First-principles data

According to r2SCAN, the (001) surface of CuWO4 (P21/c) (10.5 Å film) (remark: not the ground state) has a conduction band minimum below the vacuum level of 5.9 eV. According to rVV10, InGa3Se3S (Pm) has an electron effective mass of 0.07 m0. At the PBEsol level, the point defect Te_Sb (site 2 of 5) in BeSb2 (C2/c) (1 in 32) shows an energy of substitution of 0.1 eV. According to SevenNet-0 (machine-learned potential), Sc4RuZn (P4/mmm) (remark: doubtful: it relaxed to a cell whose proportions differ from the given one's by over 8%) has a ΔE_f of -0.3 eV per atom.